Simulation summary

| formula | system | functional | remark | result |
|---|---|---|---|---|
| nitrogen incorporated in place of oxygen in an amorphous oxide of In, Ga and Zn in the atomic ratio 1:4:1 | at an O site originally bonded to Ga at 1.85 Å, Ga at 1.91 Å, Ga at 2.01 Å | DD-PBE0 | a learned potential made the glass; not checked against measurements, and a related check on crystals missed; one site in one model; includes a lasting rearrangement of the glass | transition level (+1/-1) below Ec 1.24 eV |
| interstitial O in amorphous In-Zn oxide (In:Zn = 5:1) | at a site where it rests at charge 0 as a peroxide ion, with O bonded to In at 2.19 Å, In at 2.20 Å, In at 2.64 Å, and O bonded to In at 2.13 Å, In at 2.29 Å | DD-PBE0 | a learned potential made the glass; not checked against measurements, and a related check on crystals missed; one site in one model; includes a lasting rearrangement of the glass | transition level (0/-2) below Ec 0.81 eV; transition level (0/-2) above Ev 1.73 eV |
| an interstitial O2 molecule in amorphous In-Ga-Zn oxide (In:Ga:Zn = 2:1:1) | at a site beside a void where it rests at charge 0 as a triplet O2 molecule, with O bonded to In at 2.56 Å, and O bonded to no metal | hybrid DFT (HSE06) | a learned potential made the glass; not checked against measurements, and a related check on crystals missed; one site in one model | transition level (0/-2) below Ec 0.64 eV; acceptor level (0/-1) below Ec 0.78 eV; double acceptor level (-1/-2) below Ec 0.49 eV |
| oxygen interstitial in low-density a-InGaZnO4 with a density of 5.24 g cm⁻³ | at a site where it rests at charge 0 as a peroxide ion, with O bonded to Ga at 1.91 Å, Ga at 1.95 Å, and O bonded to In at 2.17 Å | DFT (r2SCAN) | a learned potential made the glass; not checked against measurements, and a related check on crystals missed; a single hole may be bound too weakly; one site in one model; a lower form of another sort isn't counted | double acceptor level (-1/-2) below Ec 1.26 eV; double acceptor level (-1/-2) above Ev 0.20 eV |
| substitutional N on the O site in amorphous Ga-Zn-O (Ga:Zn = 5:1) | at an O site originally bonded to Ga at 1.84 Å, Ga at 1.86 Å, Ga at 2.01 Å | DFT (r2SCAN) | a learned potential made the glass; not checked against measurements, and a related check on crystals missed; the RPA puts such levels lower in energy; one site in one model; may include the glass's own relaxation; includes a lasting rearrangement of the glass | transition level (+1/-1) below Ec 1.33 eV |
| O-site vacancy in amorphous quaternary In–Sn–Zn–O, In:Sn:Zn = 4:1:1 | mean over sites | HSE06 (relaxed in HSE06) | a learned potential made the glass; not checked against measurements; the RPA puts such levels lower in energy; some of its traps are shallow in r2SCAN, and may ionise in a larger cell; leaves out sites that trap nothing; at some sites another trap is over 1 eV lower | transition level (+2/0) below Ec -0.63 eV; position of the +2/0 charge-state transition below the conduction band bottom, once each charge state has taken any downhill hop -0.80 eV; (+2/0) level depth below EC, both charge states fixed at one site -0.26 eV |
| substitutional N on the O site in amorphous Ga-Zn-O (Ga:Zn = 1:1) | at an O site originally bonded to Ga at 1.85 Å, Ga at 1.89 Å, Zn at 1.97 Å | HISS | a learned potential made the glass; not checked against measurements, and a related check on crystals missed; a single hole may be bound too weakly; one site in one model | donor level (+1/0) below Ec 2.17 eV; donor level (+1/0) above Ev 1.58 eV |
| a-Ga-Zn-O (Ga:Zn = 1:2) containing an O_i defect | at a site where it rests at charge 0 as a peroxide ion, with O bonded to Ga at 1.94 Å, Ga at 1.94 Å, and O bonded to Zn at 2.05 Å, Zn at 2.06 Å | hybrid DFT (HSE06) | a learned potential made the glass; not checked against measurements, and a related check on crystals missed; a single hole may be bound too weakly; one site in one model | acceptor level (0/-1) below Ec 1.33 eV; acceptor level (0/-1) above Ev 1.46 eV |
| 2H-MoS2 | C dopant on a Mo site | hybrid DFT (HSE06) | a charge may not be stable | double acceptor level (-1/-2) below Ec 0.18 eV |
| interstitial hydrogen in amorphous indium tin zinc oxide (In:Sn:Zn = 1:1:1) | 150-atom sample no. 3 | HSE06 (relaxed in HSE06) | a learned potential made the glass; not checked against measurements; the RPA puts such levels lower in energy | conduction band minimum minus the (+1/-1) transition level from the lowest formation energy over sites in each charge state (only the hydride included for -1) -1.09 eV; Ec − E(+1/-1), lowest-energy site for each charge state -0.37 eV |